First-principles data

LAK on r²SCAN geometries predicts that an O atom (neighbours Ga at 1.89 Å (which has 3 O), Ga at 1.91 Å (4 O), In at 2.18 Å (6 O), Zn at 2.45 Å (5 O); 3.21 Å from the defect) at an O vacancy holding one H (charge 0; as H on metal; the missing O was bonded to 3 Ga; nearest metals Ga at 1.9 Å, Ga at 1.9 Å, Ga at 2.0 Å, Ga at 3.3 Å and Ga at 3.3 Å) in a-InGaZnO (In:Ga:Zn = 1:3:2) (remark: not checked against measurements; a learned potential made the glass; it may ionize in a larger cell; this form is never the stable one in HSE06) has an isotropic ¹⁷O hyperfine coupling of -91.0 MHz, a principal ¹⁷O hyperfine value (smallest in size) of -80.0 MHz, a principal ¹⁷O hyperfine value (middle in size) of -80.0 MHz and a principal ¹⁷O hyperfine value (largest in size) of -112 MHz.
LDA gives polar orthorhombic (Pca21) ZrO2 with Ce on 12.5% of the cation sites (stress-free, one quasi-random Zr28Ce4O64 cell, single domain, axis 1 the long one and 3 along the polarization as counted from fluorite) (remark: not checked against measurements) a piezoelectric constant d33 of -4.3 pm/V, a piezoelectric constant d31 of 0.6 pm/V, a piezoelectric constant d32 of -2.6 pm/V, a piezoelectric constant d15 of -0.7 pm/V, a piezoelectric constant d24 of 10.1 pm/V and a piezoelectric constant d33,f of a clamped film (along c) of -5.08 pm/V.
r²SCAN+rVV10 predicts that the etch step *Rh + *Cl → RhCl(g) (the Rh is an adatom, and takes Cl from the terrace) on Cl-covered Rh(111) (1.0 Cl atoms per nm² on the terrace) (periodic surface cell, 0.99 nm² in area) (remark: not checked against measurements; its electronic state is in doubt; r2SCAN+rVV10's magnetism here may be an artefact) has a reaction energy (to the adsorbed products, before desorption) of 0.02 eV.
TASK gives O vacancy with 2 added H atoms near the amorphous Al2O3/amorphous InGaZnO4 interface (6.6 angstroms inside the InGaZnO4 (amorphous) from interface 2) (remark: one site in one model; a metastable level in HSE06; the glass itself may hold the carrier; the passivant doesn't stay bonded at the defect; includes a wider rearrangement of the stack; the same calculation in HSE06 missed its lab check) a transition level above valence band of amorphous InGaZnO4 (+3/+2) of 0.28 eV.
r²SCAN-D4/SMD//B3LYP-D4 predicts that aqueous-phase Si–C bond cleavage by H2O in Si(OH)3-CH2SiH3 (SiC or SiCO cluster model) (1 further explicit water, in pure water, direct path with no adduct) (remark: this method missed its lab check) has a Gibbs energy of the reactant complex relative to the separated reactants (25 °C) of 8.4 kJ/mol, a Gibbs energy of the transition state relative to the separated reactants (Si-O forms, Si-C breaks and H transfer, 25 °C) of 179.5 kJ/mol and a Gibbs energy of the product complex relative to the separated reactants (25 °C) of -66.8 kJ/mol.
transition-state theory on CCSD(T)//PBE0-D3(BJ) gives the gas-phase reaction Sn(NMe2)4 + HF → SnF(NMe2)3 + HNMe2 (remark: not checked against measurements; the reactants first form a complex; the barrier from the reactants' complex may be much higher) a log10 of the rate per molecule in s⁻¹ under 100 Pa of the co-reactant (400 °C) of 6.7.
r²SCAN+rVV10 gives perovskite GdScO3 ((001) film at -1% biaxial strain, space group P21/m, pseudocubic axes a ≤ b) (remark: this method missed its lab check; r2SCAN+rVV10 missed a lab check of how strain shifts anatase's soft mode) a soft-mode frequency along a of 174 cm-1, a soft-mode frequency along b of 131 cm-1, a soft-mode frequency along c of 174 cm-1, a soft-mode share of the ionic permittivity along a of 0.25, a soft-mode share of the ionic permittivity along b of 0.57 and a soft-mode share of the ionic permittivity along c of 0.30.
r²SCAN+rVV10 on rescaled r²SCAN geometries gives vacancy-trapped fluorine in cubic tungsten (W) (Pm-3n, No. 223) (the lowest of the inequivalent W sites, F next to 3 W, including the vacancy's formation, F taken from HF with release of H2) (remark: not checked against measurements) a solution energy (without zero-point energy) of 5.27 eV and a solution energy (with zero-point energy from r2SCAN) of 5.21 eV.
r²SCAN+rVV10 in VASP gives SiH2(NHtBu)2 adsorbed on α-cristobalite SiO2(101) with 4.9 Si-CH3 per nm² (not dissociated, surface concentration 0.61E14 cm-2) (remark: not checked against measurements) an adsorption energy (negative if bound) of -0.53 eV.
transition-state theory on r²SCAN+rVV10 gives the reaction Si-H* + aniline → Si-NHPh* + H2 on Si(100)(2×1) saturated with one OH/H pair per dimer (all OH on one side of the row) (1.18 nm² supercell, gas pressure 10 Pa) (remark: this method missed its lab check on sticking probabilities; with estimated vibrations) a log10 of the prefactor of the reaction from the adsorbed state in s⁻¹ (250 °C) of 12.9 and a log10 of the rate constant of the reaction from the adsorbed state in s⁻¹ (250 °C) of -4.4.
r²SCAN predicts that Mn-doped polar orthorhombic ZrO2 (Pca2₁) with Mn on 3.12% of cation sites and charge-compensating vacancies on 1.56% of O sites (stress-free, one Zr31MnO63 SQS, monodomain, 1 = long axis, 3 = polarization direction with fluorite as the nonpolar reference) (remark: not checked against measurements) has a piezoelectric constant d33 of -1.5 pm/V, a piezoelectric constant d31 of -3.5 pm/V, a piezoelectric constant d32 of -3.2 pm/V, a piezoelectric constant d15 of -3.6 pm/V, a piezoelectric constant d24 of 8.8 pm/V and a piezoelectric constant d33,f of a clamped film (along c) of -3.48 pm/V.
CCSD(T)//ωB97X-D3(BJ) predicts that gaseous Ga(SH) (name: (sulfanyl)gallium) (remark: not checked against measurements) has a vertical ionization energy of 8.94 eV, an adiabatic ionization energy of 8.94 eV, a vertical electron affinity of 0.19 eV, an adiabatic electron affinity of 0.28 eV and an anion vertical detachment energy of 0.33 eV.
B2GP-PLYP-D3(BJ)//ωB97X-D3(BJ) predicts that gaseous TiI2 (name: titanium diiodide) (remark: not checked against measurements) has an adiabatic ionization energy of 7.74 eV.
r²SCAN predicts that an O atom (bonded to 2 In and 1 Ga; 3.04 Å from the defect) at interstitial H (charge -1; as H on metal; nearest metals Ga at 1.6 Å, Ga at 2.0 Å, Ga at 2.4 Å, In at 3.1 Å and Ga at 3.2 Å) in amorphous In-Ga oxide (In:Ga = 1:5) (remark: such values missed their lab check; a learned potential made the glass; usually not the lowest form at this charge) has a quadrupole coupling C_Q of ¹⁷O of 5.14 MHz and a field-gradient asymmetry η of 0.81.
r²SCAN predicts that C at the Si position (C_Si) in tetragonal pentamolybdenum trisilicide (Mo5Si3) (I4/mcm, No. 140) (silicon site, Wyckoff 4a) has a relaxation volume (192-site supercell) of -7.1 Å³, a distance from the defect atom to the nearest Si atom of 2.10 Å, a displacement of the C defect atom from the center of its site of 0.35 Å and a Bader charge of the C defect atom of -1.50 e.
r²SCAN gives an O vacancy holding one H in amorphous InGaZnO4 (cooled at 270 K/ps) (charge 0, with H bonded to Zn at 1.66 Å, Zn at 1.69 Å, and 2.78 Å from the nearest O) (remark: a learned potential made the glass) a Bader charge of H of -0.43 e.